Simulation summary

## (0001)-oriented α-Al2O3 with a hydroxylated surface, 15.3 bridge-bonded OH per nm², reaction O-H* + Si2Cl6 → O-Si(SiCl3)Cl2* + HCl (first ligand exchange; SiCl3 = trichlorosilyl), 1.37 nm² cell
RPBE//r2SCAN+rVV10 results
remark: r2SCAN+rVV10 missed its lab check on barriers; other bonds change too
E_b,rev referenced to the adsorbed products: 0.63 eV